Calculated properties

compound; functional; net spin moment [μB per atom]
CdI2-type platinic oxide; r2SCAN+rVV10; 0.0